Q: What does MACE-MPA-0 (machine-learned potential) give for Hf4AuZn (No. 65)?
A: The shear modulus (VRH average) is 49.41 GPa, the E_VRH is 130.7 GPa, the Poisson's ratio (Hill) is 0.322, the longitudinal wave speed cL in a polycrystal is 3.736 km s⁻¹, the transverse sound velocity vt of the polycrystalline aggregate is 1.912 km s⁻¹ and the θD from elastic constants is 235.0 K.

Task: estimate the PET-OMAD-S+D3(BJ) (machine-learned potential) result for Zn2GeSiAs4 (No. 82).
Answer: shear modulus (VRH average) 40.69 GPa, E_VRH 103.2 GPa, single-crystal elastic constant C11 110.0 GPa, single-crystal elastic constant C12 57.18 GPa, single-crystal elastic constant C13 56.04 GPa and single-crystal elastic constant C33 108.1 GPa

Task: estimate the PET-OMat-S (machine-learned potential) result for Y3FeSb (No. 221).
Answer: shear modulus (VRH average) 22.71 GPa, E_VRH 59.48 GPa, Poisson's ratio (Hill) 0.309, longitudinal wave speed cL in a polycrystal 3.850 km s⁻¹, transverse sound velocity vt of the polycrystalline aggregate 2.022 km s⁻¹ and θD from elastic constants 225.6 K

Task: estimate the r²SCAN result for CsKAl2Pb2 (No. 99).
Answer: shear modulus (VRH average) 8.70 GPa, E_VRH 21.82 GPa, single-crystal elastic constant C11 42.24 GPa, single-crystal elastic constant C12 12.38 GPa, single-crystal elastic constant C13 7.93 GPa and single-crystal elastic constant C33 13.62 GPa

Task: estimate the Stillinger-Weber (force field) result for Cd3Hg3S2Se4 (No. 156).
Answer: shear modulus (VRH average) 26.62 GPa, E_VRH 68.94 GPa, single-crystal elastic constant C11 94.18 GPa, single-crystal elastic constant C12 39.15 GPa, single-crystal elastic constant C13 35.04 GPa and single-crystal elastic constant C33 97.49 GPa

Task: estimate the PET-OMAD-S (machine-learned potential) result for Sc3Ru2Cd (No. 123).
Answer: shear modulus (VRH average) 50.44 GPa, E_VRH 130.7 GPa, single-crystal elastic constant C11 212.6 GPa, single-crystal elastic constant C12 62.68 GPa, single-crystal elastic constant C13 70.79 GPa and single-crystal elastic constant C33 139.7 GPa

Q: What does PBEsol give for CaInO2Br (No. 12)?
A: The shear modulus (VRH average) is 20.52 GPa, the E_VRH is 55.26 GPa, the Poisson's ratio (Hill) is 0.347, the longitudinal wave speed cL in a polycrystal is 4.296 km s⁻¹ and the transverse sound velocity vt of the polycrystalline aggregate is 2.080 km s⁻¹.

Task: estimate the MACE-MPA-0 (machine-learned potential) result for AgIrS2 (R-3m).
Answer: shear modulus (VRH average) 20.76 GPa, E_VRH 57.42 GPa, single-crystal elastic constant C11 123.8 GPa, single-crystal elastic constant C12 54.47 GPa, single-crystal elastic constant C13 53.15 GPa and single-crystal elastic constant C33 175.3 GPa

Task: estimate the r²SCAN result for Ca4MnFeN4 (No. 8) (remark: not the ground state; doubtful).
Answer: shear modulus (VRH average) 47.30 GPa, E_VRH 120.1 GPa, highest Gamma-point phonon wavenumber of the calculated cell 684.5 cm⁻¹, energy of mixing ΔE_mix (reference states: Ca2FeN2 and Ca2MnN2, both in space group C2/m) -24.58 meV per atom, Poisson's ratio (Hill) 0.269 and longitudinal wave speed cL in a polycrystal 6.541 km s⁻¹

Q: What does PBEsol give for Ag2CaSnCl6 (No. 146)?
A: The shear modulus (VRH average) is 6.23 GPa, the E_VRH is 17.74 GPa, the single-crystal elastic constant C11 is 47.10 GPa, the single-crystal elastic constant C12 is 34.89 GPa and the single-crystal elastic constant C13 is 35.04 GPa.

Task: estimate the PET-MAD-S 1.6 (machine-learned potential) result for TiVTa2C4 (No. 10).
Answer: shear modulus (VRH average) 168.4 GPa, E_VRH 408.1 GPa, Poisson's ratio (Hill) 0.212, longitudinal wave speed cL in a polycrystal 6.711 km s⁻¹, transverse sound velocity vt of the polycrystalline aggregate 4.058 km s⁻¹ and θD from elastic constants 613.3 K

Task: estimate the PET-MAD-S 1.6 (machine-learned potential) result for AgPtSb (F-43m).
Answer: shear modulus (VRH average) 11.44 GPa, E_VRH 33.35 GPa, single-crystal elastic constant C11 145.1 GPa, single-crystal elastic constant C12 121.0 GPa, single-crystal elastic constant C44 11.06 GPa and Poisson's ratio (Hill) 0.457

Q: What does r²SCAN give for wurtzite AlAs (P63mc)?
A: The shear modulus (VRH average) is 43.94 GPa, the E_VRH is 110.6 GPa, the single-crystal elastic constant C11 is 140.9 GPa, the single-crystal elastic constant C12 is 51.48 GPa, the single-crystal elastic constant C13 is 35.10 GPa and the single-crystal elastic constant C33 is 161.9 GPa.
Measurements on AlAs (F-43m) find a shear modulus of 44 GPa and a Young's modulus of 116 GPa.

Task: estimate the PET-OMat-S (machine-learned potential) result for Na2HgTe (Fm-3m).
Answer: shear modulus (VRH average) 11.51 GPa, E_VRH 29.12 GPa, single-crystal elastic constant C11 41.63 GPa, single-crystal elastic constant C12 10.25 GPa, single-crystal elastic constant C44 9.33 GPa and Poisson's ratio (Hill) 0.266

Q: What does PET-MAD-S 1.6 (machine-learned potential) give for MgZn4Se3Te2 (No. 8)?
A: The shear modulus (VRH average) is 24.37 GPa, the E_VRH is 63.10 GPa, the Poisson's ratio (Hill) is 0.295, the longitudinal wave speed cL in a polycrystal is 4.083 km s⁻¹, the transverse sound velocity vt of the polycrystalline aggregate is 2.202 km s⁻¹ and the θD from elastic constants is 248.0 K.

Task: estimate the PET-OMat-S (machine-learned potential) result for ZrNiCuZn (No. 216).
Answer: shear modulus (VRH average) 26.24 GPa, E_VRH 73.86 GPa, single-crystal elastic constant C11 156.3 GPa, single-crystal elastic constant C12 121.7 GPa, single-crystal elastic constant C44 34.66 GPa and Poisson's ratio (Hill) 0.408